HfMoN [P3m1, no. 156], phosphorus on the nitrogen site, 1 in every 9 substituted
functional: HSE06
remark: doubtful: it includes the strain energy of another functional's geometry
substitution energy: 0.6 eV

triclinic CaGe2O5, arsenic on the oxygen site (site 1 of 5), 1 in every 20 substituted
functional: PBEsol
substitution energy: 6.5 eV

Mn2O7Ta2 [C2/m, no. 12], vanadium on the tantalum site, 1 in every 6 substituted
functional: PBEsol
remark: not the ground state
substitution energy: 1.0 eV

Mo2C [P-31m], Pb substituting for Mo, 1 in 18
functional: r²SCAN
substitution energy: 4.1 eV

BaPd2Sb2 [P4/nmm, no. 129], bismuth on the antimony site (4-fold site), 1 in every 12 substituted
functional: r2SCAN+SOC
remark: doubtful: it includes the strain energy of another functional's geometry
substitution energy: 0.4 eV

ordered Ga0.5Al2.5N2P [P3m1, no. 156], arsenic on the phosphorus site (next to 4 Al), 1 in every 8 substituted
functional: r²SCAN
substitution energy: 0.9 eV

InScTe3 [Cc, no. 9], lutetium on the scandium site, 1 in every 6 substituted
functional: MS-PBEl
remark: doubtful: it includes the strain energy of another functional's geometry
substitution energy: -0.1 eV

ordered Mg0.5Cd0.5Se [P3m1, no. 156], arsenic on the selenium site (site 5 of 6), 1 in every 24 substituted
functional: r²SCAN
substitution energy: 3.2 eV

HfS4Se4Sn3 [P1, no. 1], chlorine on the sulfur site (site 1 of 3), 1 in every 12 substituted
functional: rVV10
substitution energy: -1.1 eV

KGa3 [F222], Hg substituting for Ga (6-fold site), 1 in 18
functional: r²SCAN
substitution energy: 0.3 eV

Mg2ScBiO6 [R3], Sb substituting for Bi, 1 in 4
functional: mBEEF
remark: doubtful: it includes the strain energy of another functional's geometry
substitution energy: -2.7 eV

BaCuScSe3 [Cmcm, no. 63], bromine on the selenium site (4-fold site), 1 in every 18 substituted
functional: r2SCAN+SOC
remark: doubtful: it includes the strain energy of another functional's geometry
substitution energy: 0.8 eV

Au2Cu2Sn [I4mm, no. 107], platinum on the gold site (10-fold site), 1 in every 10 substituted
functional: r²SCAN
substitution energy: -0.4 eV

AgCrF2Te [P2/m, no. 10], chlorine on the fluorine site, 1 in every 12 substituted
functional: PBEsol
substitution energy: 2.2 eV

La5GaTe8 [I-4], Y substituting for La (site 2 of 2), 1 in 10
functional: optB88-vdW
remark: doubtful: it includes the strain energy of another functional's geometry
substitution energy: 0.7 eV

NTa3Zn2 [P4132, no. 213], niobium on the tantalum site, 1 in every 12 substituted
functional: AM05
remark: doubtful: it includes the strain energy of another functional's geometry
substitution energy: -0.1 eV